crystal & space group & functional & remark & alloy formation enthalpy from the R3m parent compounds WMoS₃Se and WMoTe₃Se [meV/atom] \\
\hline
monoclinic W₂Mo₂Te₃S₃Se₂ & Pm, #6 & OFR2 & doubtful: it includes the strain energy of another functional's geometry & -0.287 \\